Task: estimate the rVV10 result for In4Se5S3 in Cm.
Answer: average volume per atom 25.7 Å³/atom

Task: estimate the r²SCAN result for Na2CdBr4 (sodium cadmium bromide) in #65.
Answer: average volume per atom 29.3 Å³/atom